| Formula | System | Functional | Remark | Film-center polar displacement along the bulk polar direction divided by the bulk polar displacement [%] | Magnitude of the in-plane cation off-centering relative to the anions at the slab center [angstrom] | Surface-normal component of the polar displacement at mid-thickness (cations vs. anions, toward the positive face) [angstrom] |
|---|---|---|---|---|---|---|
| a free-standing (101) film of 8 cation layers cut from polar orthorhombic (Pca21) HfO2 | polar axis c, with 3 HCl taken up on each face per 36 Å² cell | r²SCAN+rVV10 | not checked against measurements; it may have no barrier to the lower form; only metastable | 41 | 0.120 | 0.051 |